First-principles data

formula; case; theory; remark; result
the gas-phase reaction POF3 → PF3 + O; -; optB88-vdW//PBE0-D3(BJ); not checked against measurements; ΔrH(298 K) 543.0 kJ mol⁻¹
the gas-phase reaction Al(C2H5)2(dmap) → Al(CH3N(CH2)CH2CH(CH3)O)(C2H5) + C2H6; dmap: 1-dimethylamino-2-propoxide; ωB97M(2)//PBE0-D3(BJ); not checked against measurements; ΔrH(298 K) 94.7 kJ mol⁻¹
the gas-phase protolysis NiCl2 + N2H4 → Ni(NH2NH)Cl + HCl; -; PBE0-D3(BJ)//ωB97X-D3(BJ); "the same calculation in ωB97M-V missed its lab check on transition metals' reaction enthalpies; a ground state's spin is unsure"; ΔrH(298 K) 48.7 kJ mol⁻¹
the gas-phase reaction Si(nPr)(OMe)3 + NH3 → Si(nPr)(NH2)(OMe)2 + MeOH; -; PBE0-D3(BJ); not checked against measurements; "ΔH_rxn at 298 K 44.1 kJ mol⁻¹; ΔS of reaction at T = 298 K and p = 1 bar 20 J/(mol K)"
gas-phase reaction cyclo[CH(CH2CH3)CH2CH2CH2CH2CH2] → cyclo[CH(CH2)CH2CH2CH2CH2CH2] + CH3; -; ωB97M(2)//PBE0-D3(BJ); not checked against measurements; ΔrH(298 K) 378.5 kJ mol⁻¹
gas-phase reaction SiMe4 + H2O → SiMe3(OH) + CH4; -; r2SCAN-D4//PBE0-D3(BJ); -; ΔH_rxn at 298 K -105.7 kJ mol⁻¹
gas-phase reaction ZnMe(NiPr2) → ZnMe(NHiPr) + propene; -; ωB97M-V//PBE0-D3(BJ); not checked against measurements; "ΔH_rxn at 298 K 73.6 kJ mol⁻¹; Gibbs free energy of reaction at 298 K and 1 bar 14 kJ mol⁻¹; Gibbs free energy of reaction at 500 K and 1 bar -27 kJ mol⁻¹; Gibbs free energy of reaction at 700 K and 1 bar -68 kJ mol⁻¹"
the gas-phase reaction MoCl5 + SiH3OSiOSiH3 → Mo(SiCl(OSiH3)2)Cl4; "second reactant: a molecular model of a twofold Si, which is a silylene; surface modeled: silica"; ωB97M-V//ωB97X-D3(BJ); "not checked against measurements; the new group bends back onto the metal, which a surface may not allow"; "ΔrH(298 K) -223.7 kJ mol⁻¹; Gibbs free energy change for the reaction at 100 °C and 1 bar -147.4 kJ mol⁻¹; Gibbs free energy change for the reaction at 200 °C and 1 bar -126.7 kJ mol⁻¹; Gibbs free energy change for the reaction at 300 °C and 1 bar -106.1 kJ mol⁻¹; Gibbs free energy change for the reaction at 400 °C and 1 bar -85.7 kJ mol⁻¹"
gas-phase reaction Mo(CO)5 + cyclo[NHSiH2NHSiH2] → MoH(cyclo[NSiH2NHSiH2])(CO)5; "second reactant: a molecular model of a silazane ring of two Si; surface modeled: silicon nitride"; PW6B95-D3(BJ)//ωB97X-D3(BJ); "not checked against measurements; a structure keeps a stray imaginary mode"; ΔrH(298 K) 32.7 kJ mol⁻¹
gas-phase reaction CoF2 + H2 → CoHF + HF; -; ωB97M-V//PBE0-D3(BJ) in PySCF; not checked against measurements; ΔH_rxn at 298 K 98.2 kJ mol⁻¹
gas-phase oxidative addition of NH3 to Mo(C6H6)(CO)2 to form MoH(C6H6)(NH2)(CO)2; -; ωB97M-V//ωB97X-D3(BJ); this method missed its lab check on transition metals' reaction enthalpies; "ΔrH(298 K) -32.5 kJ mol⁻¹; Gibbs free energy change for the reaction at 100 °C and 1 bar 21.2 kJ mol⁻¹; Gibbs free energy change for the reaction at 200 °C and 1 bar 35.6 kJ mol⁻¹; Gibbs free energy change for the reaction at 300 °C and 1 bar 49.8 kJ mol⁻¹; Gibbs free energy change for the reaction at 400 °C and 1 bar 63.8 kJ mol⁻¹"
gas-phase reaction CH3OH → HCHO + H2; -; RPBE//PBE0-D3(BJ); not checked against measurements; ΔrH(298 K) 72.8 kJ mol⁻¹